Relaxed structures from a DFT study of these cases:
- an O vacancy with added Cl near the interface of orthorhombic Hf0.5Zr0.5O2(100) on amorphous Al2O3
- an O vacancy near the interface of orthorhombic Hf0.5Zr0.5O2(100) on amorphous Al2O3

They can include metastable forms and reference structures, such as a clean host or a free molecule. Learned potentials proposed many of the starting structures, and made any amorphous part.

A periodic cell (Al54ClHf25O180Zr25, charge -1), relaxed in r2SCAN:
285
Lattice="11.3069 0 0 0.0483 11.343 0 0 0 24.4208" pbc="T T T"
O 6.18 1.595 0.076
O 7.096 3.965 0.054
O 8.61 6.113 0.148
O 3.611 8.179 0.111
O 7.525 8.675 0.095
O 4.477 10.767 0.088
O 1.375 3.4 0.155
O 4.675 4.479 0.203
O 10.071 10.071 0.379
O 8.935 2.169 0.466
O 11.114 6.442 0.5
O 1.801 10.986 0.511
Zr 6.403 11.11 0.946
Zr 1.898 1.644 1.138
Zr 4.13 6.386 1.051
Zr 8.853 4.256 1.15
Zr 11.087 8.306 1.234
Hf 5.529 3.048 1.448
Hf 1.066 5.065 1.413
Hf 9.856 0.616 1.544
Hf 7.535 7.214 1.498
Hf 3.24 9.736 1.459
O 3.776 1.825 1.78
O 10.645 4.03 2.045
O 8.153 10.943 1.952
O 1.534 8.612 2.06
O 5.918 6.157 2.204
O 9.424 7.926 2.408
O 0.399 1.138 2.485
O 7.297 3.417 2.549
O 2.782 5.644 2.518
O 5.076 10.221 2.461
O 6.055 1.22 2.676
O 3.851 8.008 2.722
O 1.619 3.398 2.768
O 8.358 5.676 2.78
O 10.552 10.285 2.852
O 0.357 6.426 3.069
O 7.075 8.545 3.086
O 2.626 10.955 3.104
O 9.375 1.774 3.186
O 4.859 3.939 3.2
Zr 4.337 0.659 3.717
Zr 8.782 9.67 3.706
Zr 11.138 2.894 3.781
Zr 2.096 7.457 3.789
Zr 6.572 5.139 3.861
Hf 7.544 1.86 4.064
Hf 3.054 4.1 4.106
Hf 9.873 6.382 4.066
Hf 5.311 8.678 4.085
Hf 0.787 10.913 4.095
O 3.151 2.033 4.605
O 9.999 4.35 4.63
O 0.924 8.883 4.644
O 7.691 11.13 4.609
O 5.425 6.637 4.665
O 0.122 1.29 5.116
O 2.391 5.847 5.108
O 9.193 8.106 5.075
O 4.664 10.414 5.101
O 6.921 3.544 5.163
O 5.772 1.332 5.331
O 1.302 3.57 5.394
O 8.094 5.827 5.357
O 3.533 8.151 5.367
O 10.327 10.386 5.417
O 8.823 2.026 5.793
O 4.319 4.311 5.815
O 11.112 6.595 5.79
O 6.609 8.871 5.786
O 2.065 11.109 5.823
Zr 1.949 1.809 6.418
Zr 8.748 4.086 6.412
Zr 4.211 6.395 6.401
Zr 10.956 8.666 6.426
Zr 6.482 10.941 6.376
Hf 9.959 0.614 6.738
Hf 5.477 2.907 6.728
Hf 0.958 5.183 6.705
Hf 7.747 7.413 6.671
Hf 3.208 9.72 6.74
O 6.068 6.216 7.177
O 3.794 1.728 7.291
O 10.597 4.038 7.258
O 1.5 8.617 7.295
O 8.265 10.828 7.325
O 0.438 1.124 7.701
O 7.236 3.472 7.719
O 2.722 5.688 7.686
O 4.989 10.21 7.746
O 9.467 7.981 7.755
O 6.207 1.196 7.959
O 1.617 3.409 8.037
O 8.458 5.696 7.986
O 3.897 7.984 7.991
O 10.584 10.223 8.026
O 9.397 1.919 8.377
O 0.365 6.338 8.425
O 7.079 8.352 8.416
O 4.895 4.017 8.478
O 2.669 10.795 8.536
Zr 4.483 0.544 9.05
Zr 11.093 2.932 9.023
Zr 6.605 5.276 9.005
Zr 2.132 7.386 8.99
Zr 8.539 9.673 9.129
Hf 7.618 2.009 9.334
Hf 9.872 6.48 9.348
Hf 0.759 10.775 9.258
Hf 3.116 3.975 9.366
Hf 5.362 8.74 9.41
O 5.344 6.605 9.835
O 3.222 1.954 9.945
O 0.943 8.775 9.925
O 10.113 4.482 9.966
O 8.195 0.137 10.143
O 0.145 1.212 10.217
O 2.439 5.722 10.223
O 7.076 3.715 10.27
O 9.335 8.171 10.46
O 5.814 1.474 10.584
O 8.059 6.017 10.574
O 1.299 3.477 10.684
O 3.482 8.088 10.675
O 4.594 10.406 10.699
O 10.49 10.426 10.73
O 6.949 8.977 10.946
O 8.99 2.266 11.086
O 4.336 4.23 11.234
O 11.126 6.652 11.2
O 1.954 10.869 11.277
Zr 6.666 10.997 11.386
Zr 1.832 1.556 11.452
Zr 8.635 4.263 11.629
Zr 4.097 6.283 11.609
Zr 11.06 8.742 11.654
Hf 0.807 5.068 11.841
Hf 9.934 0.72 11.943
Hf 7.866 7.433 12.1
Hf 3.245 9.559 12.069
Hf 5.282 2.698 12.249
O 5.906 6.824 12.341
O 10.485 4.179 12.618
O 3.349 1.869 12.734
O 2.331 5.946 12.728
O 8.514 10.777 12.654
O 0.327 1.644 12.85
O 7.033 3.439 12.904
O 1.46 8.571 12.881
O 6.085 0.942 13.12
O 8.414 5.682 13.119
O 9.624 8.179 13.235
Cl 5.637 9.704 13.321
O 3.826 7.669 13.447
O 10.976 10.365 13.38
O 9.362 2.063 13.836
Al 10.919 2.996 13.885
O 1.343 3.856 13.872
Al 9.3 9.893 14.034
O 2.968 10.357 13.98
Al 2.804 2.818 14.122
O 4.36 3.638 14.12
Al 2.13 7.128 14.095
Al 5.566 7.427 14.069
O 7.354 7.677 14.173
Al 7.858 2.812 14.319
Al 1.23 9.891 14.288
O 0.34 6.418 14.53
Al 6.473 0.261 14.735
O 5.827 5.805 14.817
Al 7.68 5.899 14.754
Al 10.175 7.369 14.817
Al 4.152 9.823 15.237
O 7.992 10.559 15.183
Al 4.402 4.94 15.256
O 6.997 1.775 15.423
O 8.028 4.2 15.403
Al 0.958 4.938 15.401
O 2.753 5.715 15.371
O 1.744 8.409 15.367
O 10.201 9.038 15.536
O 2.317 2.124 15.558
O 10.787 3.881 15.553
O 5.137 8.327 15.6
O 0.873 10.955 15.733
O 5.17 11.196 15.824
O 9.054 6.497 15.853
Al 1.709 0.932 16.556
Al 9.337 4.058 16.601
O 3.244 9.951 16.728
Al 11.117 9.975 16.723
Al 8.287 10.271 16.913
O 4.418 4.761 17.015
Al 6.15 8.111 17.045
Al 7.36 1.95 17.116
Al 2.26 8.59 17.062
O 9.103 2.347 17.198
O 1.169 5.183 17.252
O 7.892 8.608 17.321
O 6.672 6.416 17.403
Al 2.926 5.59 17.524
O 9.866 10.917 17.485
Al 4.416 11.048 17.542
O 7.363 0.263 17.725
Al 8.598 6.853 17.698
O 0.516 1.389 17.783
O 3.135 7.308 17.82
O 2.874 0.735 17.874
O 6.482 3.166 17.866
Al 5.974 4.802 17.885
O 0.782 9.14 17.919
O 8.988 5.045 18.035
O 5.405 9.412 17.96
Al 10.137 1.26 18.14
O 10.358 7.121 18.32
Al 0.232 5.81 18.627
O 5.129 0.337 19.003
Al 1.694 1.079 19.205
O 3.124 5.305 19.346
Al 0.071 8.286 19.373
Al 6.936 0.083 19.454
O 1.242 6.946 19.527
Al 5.02 9.176 19.632
O 10.173 2.072 19.746
O 5.897 4.908 19.652
O 7.988 6.814 19.712
O 1.679 2.815 19.788
O 10.86 4.695 19.806
Al 3.082 7.191 19.799
O 5.011 7.44 19.874
O 3.243 9.168 19.853
Al 9.051 5.109 19.964
O 0.571 11.183 20.017
O 8.741 0.128 20.094
O 9.853 8.899 20.153
O 8.133 3.674 20.337
Al 3.056 3.85 20.284
Al 6.33 6.425 20.336
O 6.802 1.612 20.37
O 4.462 2.826 20.355
Al 0.065 3.15 20.414
O 6.411 10.012 20.36
O 2.823 0.511 20.507
Al 4.502 1.075 20.461
Al 6.29 3.362 20.488
Al 8.587 1.937 20.645
Al 10.26 10.597 20.665
Al 2.078 10.22 20.756
O 0.854 8.909 20.992
Al 8.91 7.697 21.141
O 9.318 5.989 21.561
O 3.061 7.146 21.816
O 5.023 0.292 21.987
O 2.506 4.28 21.958
O 7.747 8.71 22.033
O 0.195 2.725 22.122
O 6.435 6.239 22.072
Al 6.34 10.293 22.11
O 6.239 3.51 22.291
O 8.736 2.04 22.404
O 0.465 6.346 22.439
Al 0.272 8.105 22.43
O 2.793 10.084 22.424
O 10.318 10.561 22.416
O 5.304 8.886 22.548
Al 2.122 5.891 22.65
Al 3.604 8.542 22.807
Al 1.771 2.964 22.916
O 9.865 7.982 22.903
Al 3.644 0.136 23.103
Al 6.597 7.77 23.104
Al 10.05 5.992 23.292
O 2.719 1.589 23.374
Al 7.306 2.485 23.415
Al 10.169 2.458 23.423
Al 6.042 4.974 23.403
Al 8.848 9.579 23.413
O 7.444 10.871 23.391
O 10.019 4.214 23.762
O 0.816 8.93 23.846
Al 0.247 10.674 23.831
O 11.126 1.096 24.242
O 5.902 6.683 24.317
O 2.402 5.837 24.377

A periodic cell (Al54ClHf25O180Zr25, charge -2, net moment 1 μB), relaxed in r2SCAN:
285
Lattice="11.3069 0 0 0.0483 11.343 0 0 0 24.4208" pbc="T T T"
O 7.113 3.977 0.021
O 6.192 1.609 0.066
O 3.618 8.193 0.102
O 7.516 8.7 0.099
O 4.493 10.773 0.079
O 1.397 3.42 0.159
O 4.688 4.492 0.196
O 8.624 6.127 0.158
O 10.08 10.086 0.373
O 8.969 2.183 0.477
O 11.13 6.466 0.499
O 1.826 11.001 0.495
Zr 6.419 11.125 0.95
Zr 4.146 6.402 1.046
Zr 1.915 1.663 1.139
Zr 8.86 4.262 1.151
Zr 11.102 8.33 1.234
Hf 5.542 3.061 1.442
Hf 1.081 5.085 1.413
Hf 9.873 0.631 1.546
Hf 7.548 7.229 1.498
Hf 3.26 9.749 1.46
O 3.794 1.837 1.768
O 8.171 10.959 1.938
O 10.658 4.055 2.045
O 1.559 8.614 2.045
O 5.932 6.171 2.205
O 9.444 7.934 2.403
O 0.418 1.152 2.483
O 7.31 3.429 2.537
O 2.803 5.658 2.513
O 5.099 10.233 2.451
O 6.069 1.236 2.673
O 3.876 8.02 2.719
O 1.638 3.415 2.76
O 8.37 5.687 2.783
O 10.574 10.294 2.848
O 0.382 6.434 3.071
O 7.1 8.559 3.082
O 2.646 10.966 3.098
O 9.393 1.788 3.188
O 4.875 3.951 3.191
Zr 4.36 0.665 3.723
Zr 8.802 9.686 3.718
Zr 11.156 2.915 3.778
Zr 2.128 7.459 3.788
Zr 6.592 5.145 3.867
Hf 7.56 1.868 4.071
Hf 3.078 4.111 4.108
Hf 9.89 6.391 4.063
Hf 5.343 8.685 4.092
Hf 0.807 10.925 4.099
O 3.168 2.045 4.59
O 10.002 4.361 4.623
O 0.954 8.886 4.617
O 7.715 11.15 4.587
O 5.445 6.636 4.672
O 0.144 1.306 5.109
O 2.422 5.858 5.113
O 9.224 8.118 5.071
O 4.688 10.419 5.085
O 6.936 3.554 5.167
O 5.797 1.334 5.339
O 1.312 3.588 5.371
O 8.103 5.853 5.364
O 3.573 8.161 5.375
O 10.379 10.394 5.411
O 8.845 2.049 5.795
O 4.349 4.314 5.816
O 11.136 6.59 5.782
O 6.644 8.875 5.771
O 2.091 11.107 5.832
Zr 1.959 1.829 6.407
Zr 8.761 4.112 6.417
Zr 4.247 6.394 6.41
Zr 11.019 8.655 6.404
Zr 6.493 10.95 6.418
Hf 9.966 0.641 6.721
Hf 0.983 5.18 6.718
Hf 7.795 7.45 6.696
Hf 3.264 9.729 6.748
Hf 5.486 2.881 6.762
O 6.097 6.308 7.238
O 3.774 1.725 7.267
O 10.602 4.026 7.26
O 1.552 8.589 7.253
O 8.322 10.835 7.256
O 0.467 1.122 7.709
O 7.269 3.454 7.731
O 2.759 5.694 7.7
O 9.553 7.954 7.745
O 5.03 10.241 7.725
O 6.159 1.199 8.009
O 1.638 3.442 7.999
O 8.476 5.699 7.985
O 3.929 7.979 7.995
O 10.612 10.218 8.003
O 9.425 1.833 8.435
O 0.416 6.28 8.444
O 7.189 8.524 8.4
O 4.922 4.039 8.463
O 2.65 10.763 8.595
Zr 11.162 2.91 9.045
Zr 6.658 5.205 9.022
Zr 2.158 7.423 9.032
Zr 8.829 9.699 9.12
Zr 4.314 0.597 9.16
Hf 3.119 4.105 9.349
Hf 0.73 10.834 9.287
Hf 7.619 1.919 9.358
Hf 9.936 6.414 9.375
Hf 5.439 8.547 9.38
O 0.871 8.764 9.824
O 7.754 11.251 9.833
O 3.179 2.12 9.852
O 5.405 6.556 9.873
O 10.087 4.38 9.997
O 0.207 1.262 10.254
O 7.087 3.653 10.303
O 2.528 5.821 10.251
O 4.932 10.283 10.326
O 9.387 8.122 10.412
O 8.103 5.933 10.561
O 10.27 10.466 10.617
O 5.79 1.479 10.687
O 1.334 3.546 10.659
O 3.565 8.169 10.711
O 6.965 8.947 10.943
O 8.871 2 11.172
O 4.405 4.294 11.232
O 11.15 6.599 11.188
O 1.496 10.714 11.331
Zr 1.996 1.465 11.441
Zr 6.638 11.01 11.579
Zr 8.629 4.161 11.656
Zr 4.116 6.306 11.725
Zr 11.185 8.8 11.675
Hf 3.341 10.02 11.742
Hf 0.762 5.006 11.902
Hf 7.951 7.45 11.981
Hf 10.072 0.611 12.17
Hf 5.282 2.747 12.271
O 5.997 6.844 12.383
O 10.434 4.052 12.666
O 2.281 5.953 12.711
O 8.485 10.701 12.706
O 3.375 2.067 12.798
O 0.432 1.594 12.926
O 1.514 8.455 12.906
O 7.096 3.407 12.983
O 8.431 5.702 13.119
O 9.737 8.093 13.111
O 6.128 0.958 13.244
Cl 5.358 9.569 13.175
O 11.052 10.316 13.245
O 9.44 1.903 13.917
Al 10.989 2.904 13.938
O 1.307 3.898 13.896
O 4.035 6.956 13.911
O 7.516 8.176 13.948
O 2.951 10.396 13.876
O 4.368 3.914 14.107
Al 2.079 7.064 14.125
Al 5.811 7.493 14.098
Al 8.766 9.538 14.06
Al 2.851 3.004 14.196
Al 1.262 9.869 14.171
Al 7.918 2.651 14.34
O 0.278 6.353 14.554
Al 10.16 7.349 14.736
Al 7.845 5.612 14.769
Al 6.391 0.309 14.852
O 6.143 5.926 14.922
Al 4.407 5.387 15.065
Al 4.119 9.858 15.175
O 1.703 8.398 15.341
O 7.793 10.541 15.254
O 8.193 4.025 15.438
O 10.051 9.022 15.446
O 6.978 1.792 15.519
Al 0.897 4.905 15.464
O 2.587 5.673 15.477
O 2.306 2.185 15.569
O 10.824 3.746 15.63
O 5.279 8.44 15.586
O 0.848 10.948 15.653
O 8.986 6.536 15.794
O 5.051 11.259 15.828
Al 1.637 0.954 16.504
Al 11.039 9.967 16.583
Al 9.418 3.899 16.718
O 3.225 9.918 16.684
O 4.457 4.998 16.874
Al 8.226 10.282 16.943
Al 2.19 8.607 17.026
Al 6.151 8.135 17.089
Al 7.311 1.977 17.204
O 1.084 5.157 17.315
O 9.057 2.274 17.371
Al 2.871 5.609 17.424
O 7.885 8.616 17.359
O 9.823 10.881 17.436
O 6.681 6.458 17.513
Al 4.346 11.035 17.538
O 7.284 0.264 17.74
Al 8.582 6.847 17.672
O 2.801 0.71 17.842
O 0.439 1.368 17.768
O 3.06 7.333 17.8
O 0.696 9.159 17.843
O 6.411 3.208 17.917
Al 5.903 4.86 17.865
O 9.032 5.038 18.022
O 5.376 9.438 17.976
Al 10.087 1.134 18.289
O 10.317 7.14 18.318
Al 0.192 5.837 18.656
O 5.064 0.334 19.021
Al 1.635 1.099 19.163
O 3.098 5.321 19.284
Al 11.33 8.328 19.327
Al 6.89 0.103 19.452
O 1.202 6.996 19.533
Al 4.996 9.21 19.645
O 5.829 4.932 19.653
O 7.989 6.797 19.748
Al 3.052 7.208 19.738
O 10.204 2.125 19.811
O 1.667 2.842 19.759
O 3.214 9.2 19.839
O 10.845 4.747 19.869
O 4.986 7.472 19.868
O 8.807 0.19 19.954
Al 9.036 5.139 19.987
O 0.519 11.194 19.972
Al 3.046 3.879 20.241
O 9.813 8.911 20.156
O 4.437 2.829 20.332
O 8.103 3.707 20.318
Al 6.304 6.442 20.318
O 6.821 1.62 20.365
Al 0.085 3.204 20.444
Al 6.262 3.374 20.436
O 6.414 10.033 20.37
O 2.749 0.541 20.497
Al 4.423 1.084 20.46
Al 8.598 1.991 20.633
Al 2.048 10.242 20.74
Al 10.251 10.593 20.665
O 0.807 8.959 20.982
Al 8.897 7.697 21.158
O 9.297 5.995 21.605
O 3.038 7.175 21.801
O 2.51 4.305 21.933
O 4.987 0.309 21.973
O 7.736 8.716 22.04
O 0.218 2.754 22.143
O 6.4 6.261 22.062
Al 6.311 10.319 22.118
O 6.215 3.524 22.259
O 8.734 2.068 22.399
O 0.462 6.36 22.438
Al 0.27 8.116 22.416
O 2.779 10.104 22.409
O 10.283 10.598 22.412
O 5.287 8.903 22.538
Al 2.123 5.911 22.639
Al 3.585 8.558 22.797
Al 1.795 2.993 22.919
O 9.866 8.007 22.902
Al 3.626 0.143 23.118
Al 6.581 7.788 23.099
Al 10.056 6.005 23.306
O 2.737 1.616 23.373
Al 7.277 2.507 23.372
Al 10.176 2.473 23.427
Al 6.04 4.987 23.383
Al 8.84 9.595 23.411
O 7.436 10.891 23.375
O 10.034 4.228 23.771
O 0.819 8.951 23.826
Al 0.247 10.69 23.82
O 11.143 1.107 24.236
O 5.916 6.695 24.317
O 2.416 5.851 24.365

A periodic cell (Al54ClHf25O180Zr25, net moment 1 μB), relaxed in r2SCAN:
285
Lattice="11.3069 0 0 0.0483 11.343 0 0 0 24.4208" pbc="T T T"
O 7.106 3.964 0.047
O 6.192 1.594 0.078
O 3.621 8.183 0.109
O 7.516 8.694 0.106
O 4.487 10.771 0.092
O 1.383 3.403 0.162
O 4.686 4.482 0.207
O 8.616 6.12 0.15
O 10.079 10.079 0.377
O 8.959 2.173 0.475
O 11.121 6.448 0.506
O 1.81 10.986 0.52
Zr 6.422 11.102 0.934
Zr 4.14 6.388 1.046
Zr 1.912 1.646 1.137
Zr 8.862 4.259 1.143
Zr 11.1 8.317 1.228
Hf 5.54 3.047 1.446
Hf 1.073 5.07 1.411
Hf 9.873 0.619 1.539
Hf 7.541 7.219 1.494
Hf 3.252 9.736 1.458
O 3.788 1.825 1.791
O 8.169 10.947 1.952
O 10.652 4.036 2.054
O 1.55 8.603 2.055
O 5.925 6.165 2.211
O 9.436 7.926 2.408
O 0.414 1.141 2.491
O 7.309 3.418 2.547
O 2.794 5.645 2.52
O 5.09 10.22 2.468
O 6.069 1.22 2.677
O 3.867 8.006 2.723
O 1.631 3.401 2.774
O 8.365 5.678 2.785
O 10.576 10.278 2.846
O 0.37 6.421 3.079
O 7.09 8.544 3.094
O 2.647 10.949 3.113
O 9.393 1.772 3.194
O 4.873 3.94 3.204
Zr 4.356 0.655 3.712
Zr 8.799 9.672 3.694
Zr 11.146 2.903 3.775
Zr 2.116 7.443 3.778
Zr 6.581 5.144 3.858
Hf 7.556 1.862 4.051
Hf 3.069 4.099 4.103
Hf 9.877 6.389 4.057
Hf 5.324 8.677 4.081
Hf 0.806 10.913 4.087
O 3.172 2.033 4.614
O 10.001 4.358 4.636
O 0.945 8.874 4.631
O 7.712 11.134 4.601
O 5.432 6.633 4.678
O 0.147 1.293 5.121
O 2.408 5.842 5.115
O 9.212 8.114 5.08
O 4.686 10.412 5.122
O 6.939 3.547 5.164
O 5.797 1.327 5.333
O 1.311 3.568 5.396
O 8.092 5.854 5.373
O 3.55 8.15 5.375
O 10.372 10.387 5.41
O 8.847 2.043 5.795
O 4.345 4.316 5.823
O 11.128 6.588 5.79
O 6.622 8.869 5.787
O 2.083 11.094 5.835
Zr 1.967 1.802 6.406
Zr 8.75 4.108 6.394
Zr 4.225 6.394 6.402
Zr 11.01 8.647 6.38
Zr 6.518 10.931 6.373
Hf 9.987 0.637 6.695
Hf 5.488 2.893 6.719
Hf 0.97 5.172 6.704
Hf 7.762 7.45 6.698
Hf 3.258 9.716 6.747
O 6.081 6.294 7.227
O 3.803 1.729 7.291
O 10.592 4.027 7.27
O 1.533 8.592 7.284
O 8.343 10.809 7.251
O 0.461 1.121 7.727
O 7.248 3.461 7.721
O 2.73 5.685 7.695
O 9.526 7.97 7.754
O 5.053 10.206 7.8
O 6.206 1.169 7.96
O 1.623 3.408 8.031
O 8.452 5.704 7.995
O 3.903 7.979 8.006
O 10.655 10.213 8.016
O 9.413 1.858 8.406
O 0.366 6.308 8.445
O 7.159 8.539 8.445
O 4.903 4.016 8.476
O 2.683 10.79 8.529
Zr 11.108 2.916 9.012
Zr 6.614 5.237 9.01
Zr 2.12 7.386 8.989
Zr 4.456 0.56 9.054
Zr 8.863 9.704 9.05
Hf 7.611 1.968 9.313
Hf 0.813 10.822 9.279
Hf 3.116 3.989 9.356
Hf 9.868 6.434 9.356
Hf 5.38 8.65 9.423
O 5.353 6.598 9.831
O 3.188 1.958 9.934
O 0.918 8.796 9.918
O 7.922 11.3 9.866
O 10.081 4.425 9.98
O 2.43 5.72 10.224
O 0.132 1.217 10.276
O 7.07 3.679 10.278
O 9.3 8.152 10.439
O 5.774 1.478 10.624
O 8.049 5.978 10.577
O 1.29 3.485 10.687
O 3.465 8.068 10.68
O 4.598 10.371 10.654
O 10.374 10.437 10.652
O 6.811 8.951 10.992
O 8.881 2.097 11.107
O 4.323 4.219 11.232
O 11.105 6.648 11.206
O 1.941 10.882 11.258
Zr 6.631 11.006 11.448
Zr 1.851 1.585 11.468
Zr 8.611 4.213 11.639
Zr 4.063 6.266 11.625
Zr 11.028 8.743 11.631
Hf 0.782 5.058 11.857
Hf 10.003 0.73 12.037
Hf 7.815 7.415 12.084
Hf 3.232 9.553 12.059
Hf 5.283 2.706 12.265
O 5.875 6.757 12.357
O 10.466 4.121 12.611
O 8.503 10.781 12.607
O 2.306 5.949 12.726
O 3.361 1.865 12.753
O 0.373 1.639 12.913
O 7.048 3.416 12.925
O 1.432 8.581 12.858
O 6.082 0.936 13.146
O 8.402 5.665 13.101
O 9.599 8.176 13.205
Cl 5.594 9.703 13.343
O 10.949 10.372 13.33
O 3.805 7.664 13.439
O 9.386 2.03 13.851
Al 10.938 2.995 13.924
O 1.339 3.873 13.869
Al 9.259 9.876 14.01
O 2.945 10.355 13.965
Al 2.797 2.823 14.136
O 4.349 3.649 14.129
Al 2.115 7.124 14.099
Al 5.546 7.412 14.075
O 7.334 7.674 14.139
Al 7.878 2.792 14.338
Al 1.21 9.889 14.277
O 0.324 6.412 14.515
Al 7.678 5.886 14.746
Al 6.451 0.265 14.763
O 5.828 5.8 14.841
Al 10.16 7.369 14.798
Al 4.132 9.827 15.238
O 7.969 10.551 15.163
Al 4.391 4.946 15.272
O 6.998 1.774 15.436
O 8.054 4.191 15.401
Al 0.957 4.949 15.413
O 2.743 5.726 15.361
O 1.727 8.411 15.356
O 10.201 9.046 15.489
O 2.275 2.139 15.563
O 10.793 3.877 15.569
O 5.117 8.322 15.6
O 0.849 10.963 15.707
O 9.032 6.516 15.837
O 5.143 11.204 15.831
Al 1.683 0.932 16.558
Al 9.34 4.038 16.624
O 3.218 9.959 16.722
Al 11.098 9.98 16.703
Al 8.262 10.271 16.904
O 4.397 4.765 17.026
Al 7.35 1.954 17.132
Al 6.126 8.108 17.052
Al 2.243 8.592 17.057
O 9.093 2.336 17.226
O 1.163 5.2 17.254
O 7.872 8.608 17.306
O 6.658 6.418 17.413
Al 2.916 5.6 17.549
O 9.841 10.906 17.465
Al 4.393 11.05 17.549
O 7.335 0.26 17.713
Al 8.586 6.859 17.692
O 0.488 1.368 17.79
O 3.129 7.32 17.818
O 2.858 0.744 17.872
O 6.471 3.177 17.866
Al 5.956 4.81 17.894
O 0.764 9.152 17.903
O 8.992 5.054 18.032
O 5.386 9.418 17.956
Al 10.111 1.231 18.184
O 10.345 7.139 18.308
Al 0.218 5.829 18.626
O 5.114 0.332 19.013
Al 1.678 1.09 19.205
Al 6.931 0.092 19.447
O 3.116 5.323 19.36
Al 0.059 8.304 19.365
O 1.233 6.967 19.518
Al 5.019 9.192 19.635
O 5.882 4.915 19.659
O 7.984 6.817 19.714
O 10.181 2.103 19.761
O 1.677 2.832 19.779
O 10.857 4.72 19.813
Al 3.076 7.211 19.805
O 5.008 7.454 19.875
O 3.24 9.183 19.858
O 8.767 0.157 20.036
Al 9.046 5.122 19.968
O 0.561 11.19 20.016
O 9.843 8.909 20.154
O 8.124 3.69 20.336
Al 3.057 3.858 20.285
Al 6.323 6.433 20.337
O 6.811 1.617 20.365
O 4.46 2.829 20.352
Al 0.073 3.178 20.421
O 6.426 10.017 20.356
O 2.806 0.526 20.512
Al 4.485 1.079 20.463
Al 6.284 3.367 20.484
Al 8.593 1.96 20.641
Al 10.259 10.603 20.665
Al 2.072 10.232 20.759
O 0.846 8.922 20.99
Al 8.905 7.703 21.142
O 9.313 5.998 21.568
O 3.054 7.158 21.815
O 5.022 0.296 21.983
O 2.513 4.285 21.962
O 7.747 8.715 22.041
O 0.205 2.737 22.127
O 6.428 6.247 22.074
Al 6.341 10.298 22.106
O 6.232 3.513 22.288
O 8.739 2.048 22.404
O 0.465 6.349 22.441
Al 0.274 8.108 22.426
O 2.79 10.095 22.428
O 10.307 10.573 22.415
O 5.302 8.894 22.545
Al 2.124 5.896 22.65
Al 3.601 8.552 22.805
Al 1.78 2.969 22.922
O 9.869 7.99 22.908
Al 3.65 0.141 23.107
Al 6.593 7.778 23.105
Al 10.054 5.999 23.292
O 2.729 1.595 23.386
Al 7.298 2.488 23.4
Al 10.177 2.462 23.422
Al 6.048 4.977 23.4
Al 8.853 9.586 23.41
O 7.448 10.88 23.385
O 10.027 4.221 23.765
O 0.822 8.936 23.84
Al 0.254 10.68 23.824
O 11.142 1.099 24.239
O 5.914 6.686 24.323
O 2.409 5.841 24.377
